Calculations on Pb2SiC (space group Pmm2) (-2.4% uniaxial strain along [001]) with SCAN yield a N(E) within ~0.2 eV of E<sub>F</sub> of 0.329 states/eV per atom and a mean Fermi velocity ⟨v<sub>F</sub>⟩ of 9.144 10⁵ m/s.
Calculations on PbCdLi<sub>2</sub> (space group Fm-3m) with PBE+D3 yield a N(E) within ~0.2 eV of E<sub>F</sub> of 0.327 states/eV per atom and a mean Fermi velocity ⟨v<sub>F</sub>⟩ of 10.48 10⁵ m/s.